r2SCAN meta-GGA gives Pd3PtZn4 (Pmmm, No. 47) a ⟨V_Bader⟩(Pd) of 16.6 Å3, a ⟨V_Bader⟩(Pt) of 18.8 Å3 and a ⟨V_Bader⟩(Zn) of 10.8 Å3.
r2SCAN+rVV10 predicts that BaYAgTe3 (Cmcm, No. 63) has a ⟨V_Bader⟩(Ag) of 22.1 Å3, a ⟨V_Bader⟩(Ba) of 28.3 Å3, a ⟨V_Bader⟩(Y) of 16.5 Å3 and a ⟨V_Bader⟩(Te) of 41.8 Å3.
r2SCAN+rVV10 gives Cs2RbO (C2/m, No. 12) a ⟨V_Bader⟩(Cs) of 56.0 Å3, a ⟨V_Bader⟩(Rb) of 65.7 Å3 and a ⟨V_Bader⟩(O) of 20.4 Å3.
r2SCAN+rVV10 predicts that UPo3 (P2_1/m, No. 11) has a ⟨V_Bader⟩(U) of 23.3 Å3 and a ⟨V_Bader⟩(Po) of 40.7 Å3.
r2SCAN meta-GGA predicts that TaRhPdPt (I-4m2, No. 119) has a ⟨V_Bader⟩(Ta) of 12.3 Å3, a ⟨V_Bader⟩(Rh) of 15.4 Å3, a ⟨V_Bader⟩(Pd) of 14.9 Å3 and a ⟨V_Bader⟩(Pt) of 17.8 Å3.
r2SCAN meta-GGA gives Zr4Ge2CN (P-3m1) a ⟨V_Bader⟩(Zr) of 13.6 Å3, a ⟨V_Bader⟩(Ge) of 24.0 Å3, a ⟨V_Bader⟩(C) of 14.4 Å3 and a ⟨V_Bader⟩(N) of 12.7 Å3.
r2SCAN+rVV10 gives CsCd2ScBr8 (C2/m, No. 12) a ⟨V_Bader⟩(Cs) of 40.1 Å3, a ⟨V_Bader⟩(Cd) of 20.8 Å3, a ⟨V_Bader⟩(Sc) of 10.3 Å3 and a ⟨V_Bader⟩(Br) of 37.7 Å3.
r2SCAN meta-GGA predicts that Mg5Ni9P7 (P-6, No. 174) has a ⟨V_Bader⟩(Mg) of 5.3 Å3, a ⟨V_Bader⟩(Ni) of 12.4 Å3 and a ⟨V_Bader⟩(P) of 18.6 Å3.